Simulation summary

Formula	Space group	Method	Result
Hf4ZnSe8	P3m1, trigonal	r2SCAN, with independent particles	extinction coefficient κ of the film at a wavelength of 193 nm 1.94; film n at 193 nm 2.26; absorber thickness for OD = 3 at λ = 193 nm 54 nm
CoMnP8	P-1, triclinic	r2SCAN	theoretical density 4.12 g cm⁻³; decomposition energy (negative if stable) 84 meV/atom; cohesive energy E_c 3.80 eV/atom; DOS at E_F 0.10 per eV per atom